Computed values

We ran r²SCAN on ZrTa4Mo5 (P4/mmm, No. 123) and found that its unscreened plasma energy of free electrons is 6.88 eV, its least unscreened plasma energy over polarisations is 5.70 eV, its lowest plasmon is 14.63 eV, its plasmonic quality −ε1/ε2 at 633 nm is 0.19, its sunlight absorbed by an opaque piece is 33 % and its daylight through a 10 nm film is 26 %.

We ran r²SCAN on Pt3Cu4 (Imm2) and found that its resistivity times mean free path along worst axis is 24.5 ×10⁻¹⁶ Ω m².